Task: estimate the r²SCAN+rVV10 result for IrFe7 in I4/mmm (remark: doubtful: it includes the strain energy of another functional's geometry).
Answer: enthalpy of formation -0.09 eV per atom

Q: What does PBEsol give for Zn6RuIrLa8 in Cmmm?
A: The average DOS within approximately ±0.4 eV of the Fermi level is 0.779 states/eV per atom and the mixing enthalpy with respect to I4/mmm La4RuZn3 and I4/mmm La4IrZn3 is -0.412 meV/atom.